Calculated properties

monoclinic Ge$_3$Si$_3$N$_8$ (Pm), neutral antisite Ge on the Si sublattice (site 1 of 3), 28-atom cell, chemical potentials of the pure elements by GGA-PBE (remark: doubtful: it includes the strain energy of another functional's geometry) → E$_f$ 2.52 eV